Calculated properties

DFT (PBEsol) gives In2BN3 (space group P63mc) a directionally averaged hole effective mass (harmonic mean) of 0.183 m0.

DFT (PBE) gives rhombohedral Bi1 Li2 Nb1 O6 (space group R-3, no. 148) (under uniaxial strain of -1.5% in the [0001] direction) a directionally averaged hole effective mass (harmonic mean) of 2.115 m0.

DFT (r2SCAN) gives trigonal Pb6 Se1 Te5 (space group P-3m1, no. 164) (remark: doubtful) a directionally averaged hole effective mass (harmonic mean) of 0.136 m0.

r2SCAN+D3(BJ) gives rhombohedral ordered Cd0.5Zn0.5S0.75Se0.25 (space group R3m, no. 160) a directionally averaged hole effective mass (harmonic mean) of 0.435 m0.